Simulation summary

Formula & Case & Method & Remark & Result \\
\hline
a-In–Ga–Zn–O with cation ratio In:Ga:Zn = 4:2:3 & O atom (bonded to 2 In and 2 Zn; 3.70 Å from the defect) at an O vacancy holding two H (charge 0; as two H on metals; the missing O was bonded to 3 In and 1 Zn; nearest metals Zn at 2.1 Å, In at 2.2 Å, In at 2.3 Å, In at 2.5 Å and Zn at 3.1 Å) & r²SCAN & such values missed their lab check; a learned potential made the glass & ¹⁷O C_Q 3.24 MHz; asymmetry η_Q of the quadrupole coupling tensor 0.71 \\
non-crystalline InGaZnO4 & O atom (bonded to 2 Ga and 1 Zn; 3.58 Å from the defect) at an O vacancy holding one H (charge +1; as H on metal; the missing O was bonded to 1 In and 2 Ga; nearest metals Ga at 1.9 Å, Ga at 2.1 Å, In at 2.3 Å, Zn at 2.8 Å and Zn at 3.1 Å) & HSE06 on r²SCAN geometries & such values missed their lab check; a learned potential made the glass; includes a lasting rearrangement of the glass & ¹⁷O C_Q 4.52 MHz \\
a-In–Ga–Zn–O with cation ratio In:Ga:Zn = 10:1:1 & O atom (bonded to 3 In and 1 Zn; 3.27 Å from the defect) at an O vacancy (charge 0; the missing O was bonded to 2 In and 1 Zn; nearest metals In at 1.7 Å, In at 1.9 Å, Zn at 2.1 Å, In at 3.4 Å and In at 3.5 Å) & r²SCAN & such values missed their lab check; a learned potential made the glass; it may ionize in a larger cell & ¹⁷O C_Q 2.00 MHz; asymmetry η_Q of the quadrupole coupling tensor 0.14 \\
a-In–Ga–Zn–O with cation ratio In:Ga:Zn = 5:1:6 & O atom (bonded to 4 Zn; 3.14 Å from the defect) at interstitial H (charge +1; as a hydroxyl; nearest metals Zn at 2.4 Å, Zn at 2.4 Å, In at 2.5 Å, Zn at 2.8 Å and In at 2.9 Å) & r²SCAN & such values missed their lab check; a learned potential made the glass; the sign means little, as η is near 1 & ¹⁷O C_Q 2.28 MHz; asymmetry η_Q of the quadrupole coupling tensor 0.92 \\
amorphous ternary oxide containing indium and gallium in a mole ratio of 1 to 1 & O atom (bonded to 1 In and 3 Ga; 2.81 Å from the defect) at interstitial H (charge -1; as H on metal; nearest metals Ga at 1.5 Å, In at 1.9 Å, In at 3.1 Å, Ga at 3.2 Å and Ga at 3.2 Å) & LAK on r²SCAN geometries & such values missed their lab check; a learned potential made the glass; usually not the lowest form at this charge & ¹⁷O C_Q -2.60 MHz \\
amorphous In-Ga-Zn oxide (In:Ga:Zn = 2:1:2) & O atom (bonded to 2 In and 1 Ga at 1.86 to 2.12 Å), defect-free, quenched sample 2 & HSE06 on r²SCAN geometries & such values missed their lab check; a learned potential made the glass & ¹⁷O C_Q 4.70 MHz \\
amorphous In-Ga-Zn oxide (In:Ga:Zn = 1:2:1) & O atom (bonded to 1 In, 1 Ga and 1 Zn; 2.90 Å from the defect) at an O vacancy (charge 0; the missing O was bonded to 1 In, 2 Ga and 1 Zn; nearest metals Ga at 1.6 Å, In at 1.6 Å, Zn at 1.9 Å, Ga at 3.2 Å and Ga at 3.2 Å) & r²SCAN & such values missed their lab check; a learned potential made the glass; includes a lasting rearrangement of the glass & ¹⁷O C_Q 5.12 MHz; asymmetry η_Q of the quadrupole coupling tensor 0.30 \\
amorphous ternary oxide containing indium and gallium in a mole ratio of 3 to 1 & O atom (bonded to 2 In and 1 Ga; 2.40 Å from the defect) at interstitial H (charge -1; as H on metal; nearest metals In at 1.8 Å, In at 2.0 Å, Ga at 2.8 Å, In at 3.0 Å and Ga at 3.1 Å) & LAK on r²SCAN geometries & such values missed their lab check; a learned potential made the glass; usually not the lowest form at this charge & ¹⁷O C_Q -3.37 MHz \\
amorphous In-Ga-Zn oxide (In:Ga:Zn = 4:1:1) & O atom (bonded to 2 In and 2 Zn; to 2 In, 1 Ga and 1 Zn without the defect; 2.80 Å from the defect) at an O vacancy holding one H (charge -1; as H on metal; the missing O was bonded to 2 In, 1 Ga and 1 Zn; nearest metals Zn at 1.8 Å, In at 1.8 Å, Zn at 2.5 Å, In at 2.7 Å and In at 3.5 Å) & HSE06 on r²SCAN geometries & such values missed their lab check; a learned potential made the glass; it may ionize in a larger cell; metals trap two of the electrons, and in HSE06 such forms are almost never as stable as charge +1 & ¹⁷O C_Q 3.03 MHz \\
amorphous In-Ga-Zn oxide (In:Ga:Zn = 3:1:1) & O atom (bonded to 2 In and 1 Ga at 1.78 to 2.12 Å), defect-free, quenched sample 4 & LAK on r²SCAN geometries & such values missed their lab check; a learned potential made the glass & ¹⁷O C_Q 4.97 MHz \\
a-In–Ga–Zn–O with cation ratio In:Ga:Zn = 1:3:6 & O atom (bonded to 1 In, 2 Ga and 1 Zn; 2.99 Å from the defect) at an O vacancy holding one H (charge -1; as H on metal; the missing O was bonded to 1 Ga and 2 Zn; nearest metals Ga at 1.5 Å, Zn at 1.7 Å, Zn at 1.8 Å, Zn at 2.7 Å and Ga at 3.3 Å) & LAK on r²SCAN geometries & such values missed their lab check; a learned potential made the glass; metals trap two of the electrons, and in HSE06 such forms are almost never as stable as charge +1 & ¹⁷O C_Q 3.58 MHz \\
amorphous ternary oxide containing gallium and zinc in a mole ratio of 5 to 1 & O atom (bonded to 2 Ga and 1 Zn at 1.84 to 1.98 Å), non-defective cell, melt-quench realization 1 & r²SCAN with semicore states & such values missed their lab check; a learned potential made the glass & ¹⁷O C_Q 6.11 MHz \\
amorphous In-Ga-Zn oxide (In:Ga:Zn = 2:3:1) & O atom (bonded to 3 Ga; 3.54 Å from the defect) at an O vacancy (charge +2; the missing O was bonded to 1 In, 1 Ga and 1 Zn; nearest metals In at 2.8 Å, Zn at 2.9 Å, Ga at 3.1 Å, In at 3.3 Å and Ga at 3.5 Å) & r²SCAN & such values missed their lab check; a learned potential made the glass; includes a lasting rearrangement of the glass & ¹⁷O C_Q 5.61 MHz; asymmetry η_Q of the quadrupole coupling tensor 0.22 \\
amorphous In-Ga-Zn oxide (In:Ga:Zn = 1:4:1) & O atom (bonded to 1 In and 2 Ga; 3.22 Å from the defect) at interstitial H (charge -1; as H on metal; nearest metals Ga at 1.6 Å, Ga at 2.9 Å, Ga at 3.1 Å, In at 3.2 Å and In at 3.2 Å) & HSE06 on r²SCAN geometries & such values missed their lab check; a learned potential made the glass; usually not the lowest form at this charge; includes a lasting rearrangement of the glass & ¹⁷O C_Q 5.76 MHz \\
a-In–Ga–Zn–O with cation ratio In:Ga:Zn = 1:1:2 & O atom (bonded to 1 Ga and 2 Zn at 1.85 to 2.03 Å), non-defective cell, melt-quench realization 2 & r²SCAN with semicore states & such values missed their lab check; a learned potential made the glass & ¹⁷O C_Q -3.40 MHz \\
amorphous In-Ga-Zn oxide (In:Ga:Zn = 5:1:3) & O atom (bonded to 1 In, 1 Ga and 1 Zn; to 2 In, 1 Ga and 1 Zn without the defect; 3.15 Å from the defect) at an O vacancy holding one H (charge -1; as H on metal; the missing O was bonded to 3 In and 1 Zn; nearest metals In at 1.7 Å, Zn at 2.1 Å, In at 2.5 Å, In at 2.6 Å and In at 3.4 Å) & r²SCAN & such values missed their lab check; a learned potential made the glass; it may ionize in a larger cell; metals trap two of the electrons, and in HSE06 such forms are almost never as stable as charge +1 & ¹⁷O C_Q 5.90 MHz; asymmetry η_Q of the quadrupole coupling tensor 0.35 \\
a-In–Ga–Zn–O with cation ratio In:Ga:Zn = 1:3:2 & O atom (bonded to 1 In, 2 Ga and 1 Zn at 1.92 to 2.10 Å), non-defective cell, melt-quench realization 1 & LAK on r²SCAN geometries & such values missed their lab check; a learned potential made the glass & ¹⁷O C_Q 2.37 MHz \\
amorphous ternary oxide containing indium and zinc in a mole ratio of 1 to 5 & O atom (bonded to 1 In and 3 Zn; 3.65 Å from the defect) at interstitial H (charge -1; as a hydroxyl; nearest metals Zn at 2.3 Å, Zn at 2.3 Å, In at 2.5 Å, Zn at 2.6 Å and Zn at 2.6 Å) & HSE06 on r²SCAN geometries & such values missed their lab check; a learned potential made the glass; it may ionize in a larger cell; metals trap two of the electrons, and in HSE06 such forms are almost never as stable as charge +1; includes a lasting rearrangement of the glass & ¹⁷O C_Q -2.60 MHz \\
amorphous In-Zn oxide (In:Zn = 2:1) & O atom (bonded to 3 In and 1 Zn at 1.91 to 2.27 Å), defect-free, quenched sample 2 & LAK on r²SCAN geometries & such values missed their lab check; a learned potential made the glass & ¹⁷O C_Q -1.67 MHz \\
amorphous ternary oxide containing indium and zinc in a mole ratio of 1 to 3 & O atom (bonded to 2 In and 2 Zn; 3.28 Å from the defect) at an O vacancy holding one H (charge -1; as H on metal; the missing O was bonded to 1 In and 3 Zn; nearest metals In at 1.4 Å, Zn at 1.8 Å, Zn at 2.1 Å, Zn at 2.7 Å and Zn at 3.3 Å) & r²SCAN & such values missed their lab check; a learned potential made the glass; it may ionize in a larger cell; metals trap two of the electrons, and in HSE06 such forms are almost never as stable as charge +1; the sign means little, as η is near 1 & ¹⁷O C_Q 2.45 MHz; asymmetry η_Q of the quadrupole coupling tensor 0.98 \\
amorphous In-Ga oxide (In:Ga = 1:2) & O atom (bonded to 1 In and 2 Ga at 1.81 to 2.17 Å), defect-free, quenched sample 2 & LAK on r²SCAN geometries & such values missed their lab check; a learned potential made the glass & ¹⁷O C_Q 5.39 MHz \\